{"compound": "intermetallic FeRuNi₂Au₄", "space_group": "No. 99", "system": "m/n superlattice, m = 1, n = 1", "method": "r2SCAN", "remark": "doubtful: the cells may be in different spin or electronic states, so their differences needn't come from the stated change", "electronic DOS in a window of about ±0.4 eV centered on the Fermi energy [states/eV per atom]": 0.678}
{"compound": "titanium platinum selenide (TiPt₂Se₆)", "space_group": "No. 148", "method": "r2SCAN+D3(BJ)", "ΔEf [eV atom⁻¹]": -0.66}
{"compound": "NiAs-type aluminum monophosphide", "space_group": "No. 194", "method": "r2SCAN", "electronic DOS in a window of about ±0.4 eV centered on the Fermi energy [states/eV per atom]": 0.152, "GH [GPa]": 55.46, "Young's modulus E in the Hill approximation [GPa]": 143.1, "second-order elastic constant C11 [GPa]": 198.8, "second-order elastic constant C12 [GPa]": 74.56, "second-order elastic constant C13 [GPa]": 63.05}
{"compound": "intermetallic MnCu₄ZnAl₂", "space_group": "No. 123", "method": "PBEsol", "atomic volume [Å³ per atom]": 12.5}